First-principles data

compound & space group & functional & result \\
\hline
Sn$_{4}$Ni$_{2}$Pd & P$\bar{1}$ & MACE-MPA-0 (machine-learned potential) & volume 19 A^3/atom \\
Al$_{3}$InPSb$_{3}$ & Pmm2 & B1WC & computed largest E$_{g}$ near the Fermi energy 1.213 eV; computed gap between the highest occupied and lowest unoccupied levels 1.213 eV \\